{"formula": "methylated amorphous SiO2 (a model of SiOCH), with 2.8 Si-CH3 and 1.4 OH per nm², carrying the product of O-H* + Ru(tmm)(CO)3 → O-Ru(CO)3(tmm·H)*", "case": "H2 adsorbed, 1.45 nm² cell", "xc": "optB88-vdW//r2SCAN+rVV10", "remark": "not checked against measurements; one patch of a glass that a learned potential made; the precursor's own reaction is doubtful; the slab may have a lower form", "molecular adsorption energy (negative if bound) [eV]": -0.09}